* Au1 Pd1 Zr4 in P4/mmm, tetragonal: PBEsol (remark: without LO-TO splitting) top zone-centre optical mode 224 cm^-1